First-principles data

tungsten titanium molybdenum telluride WTiMo₂Te₈ (#8) | rVV10 | lattice parameter a: 7.299 angstrom | b lattice parameter: 28.08 angstrom | lattice parameter c: 3.632 angstrom
platinum indium arsenide Pt₈In₂As (#123), Ga_In center, 1 in 8 | r2SCAN meta-GGA | lattice parameter a: 4.001 angstrom | lattice parameter c: 11.18 angstrom | average bond length at the dopant site (12 nearest neighbors): 2.798 angstrom | ΔV_atom/V_atom: -0.661 %
Zr2As3P (Pm) | DFT (PBE) | lattice parameter a: 6.770 angstrom | b lattice parameter: 3.669 angstrom | lattice parameter c: 9.045 angstrom
hafnium zirconium tungsten carbide Hf₂Zr₂WC₅ (#166), N_C center (next to 6 Zr), 20% N | DFT (PBEsol) | lattice parameter a: 3.222 angstrom | lattice parameter c: 39.28 angstrom | average bond length at the dopant site (6 nearest neighbors): 2.301 angstrom | ΔV_atom/V_atom: -1.444 %
Zn3S2Se (Imm2), Al substituting for Zn (next to 2 S and 2 Se), 1 in 15 | DFT (PBEsol) | lattice parameter a: 3.881 angstrom | b lattice parameter: 11.63 angstrom | lattice parameter c: 5.480 angstrom | average bond length at the dopant site (4 nearest neighbors): 2.355 angstrom | ΔV_atom/V_atom: 1.835 %
GeTiO4 (F-43m) | DFT (PBEsol) | lattice parameter a: 8.161 angstrom
hafnium(IV) carbide (HfC) (#139), under -0.8% of biaxial strain in the (001) plane | DFT (PBE) | lattice parameter a: 3.260 angstrom | lattice parameter c: 4.663 angstrom
beryllium diiodide (BeI₂) (#15), Cu_Be center, 1 in 10 | PBE+D3(BJ) | lattice parameter a: 8.488 angstrom | b lattice parameter: 11.09 angstrom | lattice parameter c: 5.972 angstrom | average bond length at the dopant site (4 nearest neighbors): 2.585 angstrom | ΔV_atom/V_atom: -0.125 %
diamond (carbon), Al_C center, 1 in 54 | r2SCAN meta-GGA | lattice parameter a: 3.603 angstrom | average bond length at the dopant site (4 nearest neighbors): 1.780 angstrom | ΔV_atom/V_atom: 3.411 %
Ca-Mg-In compound Ca₂Mg₃In (#166), Au_Mg center, 1 in 12 | DFT (PBEsol) | lattice parameter a: 5.973 angstrom | lattice parameter c: 15.02 angstrom | average bond length at the dopant site (6 nearest neighbors): 2.909 angstrom | ΔV_atom/V_atom: -2.591 %
alpha-ScHO2 (Pnma) | DFT (PBE) | lattice parameter a: 10.37 angstrom | b lattice parameter: 3.239 angstrom | lattice parameter c: 4.816 angstrom | ρ: 3.200 g/cm^3 | avg. NN distance rNN: 1.461 angstrom | minimum interatomic distance: 0.998 angstrom; vs measured: ScHO2 (orthorhombic, Cmcm): density 3020 kg/m³
α-cobalt metal (#194), Ag_Co center, under -1.2% of biaxial strain in the (0001) plane, 4.17% Ag | DFT (PBEsol) | lattice parameter a: 2.425 angstrom | lattice parameter c: 4.046 angstrom | average bond length at the dopant site (12 nearest neighbors): 2.505 angstrom | ΔV_atom/V_atom: 1.475 %